{"formula": "tetragonal Ta3VMn2Os2", "sg": "I4mm", "xc": "RPA@r²SCAN", "mixing enthalpy with respect to P4/mmm Ta2MnOs and P4/mmm V2MnOs [meV/atom]": 8.502}